| compound | space group | case | method | energy relative to the unstrained cell [meV/atom] | mean in-plane stress, positive in tension [GPa] |
|---|---|---|---|---|---|
| CdHgZn2S4 | P3m1 | +1% biaxial strain in the (0001) plane | PET-OMAD-S (machine-learned potential) | 1.542 | 1.079 |
| Mo2 Si8 Ta1 W1 | I-4m2 | under biaxial strain of +3% in the (001) plane | DFT-PBE | 32.19 | 11.79 |
| dhcp Al | P63/mmc | +1% biaxial strain in the (0001) plane | MEAM (force field) | 1.366 | 1.286 |
| V2CoNiSi8 | R3m | +2% biaxial strain in the (0001) plane, other dimensions held | PET-MAD-S 1.6 (machine-learned potential) | 10.52 | 5.785 |